Computed values

r²SCAN run on HfNi2Cd3 (Fd-3m) finished: shear elastic modulus = 34 GPa, Young's modulus of elasticity = 91 GPa
r2SCAN+rVV10 run on ScZrBi2 (P-6m2) finished: shear elastic modulus = 38 GPa, Young's modulus of elasticity = 97 GPa
r²SCAN run on CaYNi4Si4 (P4/mmm) finished: shear elastic modulus = 71 GPa, Young's modulus of elasticity = 181 GPa
r²SCAN run on Sc2NiGa2 (Amm2) finished: shear elastic modulus = 49 GPa, Young's modulus of elasticity = 126 GPa
r²SCAN run on CoSe2 (P-3m1) finished: shear elastic modulus = 22 GPa, Young's modulus of elasticity = 59 GPa
r²SCAN run on BaTe4 (P2_1/c) finished: shear elastic modulus = 7 GPa, Young's modulus of elasticity = 18 GPa
r²SCAN run on LaAu3O6 (C2/c) finished: shear elastic modulus = 34 GPa, Young's modulus of elasticity = 89 GPa
r²SCAN run on MgBeAl2Si2N6 (Cm) finished: shear elastic modulus = 137 GPa, Young's modulus of elasticity = 338 GPa
r²SCAN run on Sc3SiB6 (Pmma) finished: shear elastic modulus = 162 GPa, Young's modulus of elasticity = 372 GPa
r²SCAN run on ScNiB4 (Pbam) finished: shear elastic modulus = 156 GPa, Young's modulus of elasticity = 378 GPa
r²SCAN run on WCo5NiAl (P4/mmm) finished: shear elastic modulus = 104 GPa, Young's modulus of elasticity = 265 GPa
r2SCAN+rVV10 run on K5GdO4 (Pmmn) finished: shear elastic modulus = 11 GPa, Young's modulus of elasticity = 31 GPa
r²SCAN run on ScTi2GeN2 (P6_3mc) finished: shear elastic modulus = 111 GPa, Young's modulus of elasticity = 275 GPa
r²SCAN run on Li3CaYSiN4 (C2/m) finished: shear elastic modulus = 91 GPa, Young's modulus of elasticity = 214 GPa
r²SCAN run on Ba2Sn3O8 (C2/m) finished: shear elastic modulus = 37 GPa, Young's modulus of elasticity = 100 GPa
r2SCAN+rVV10 run on La3GaSe6 (Cmc21) finished: shear elastic modulus = 21 GPa, Young's modulus of elasticity = 56 GPa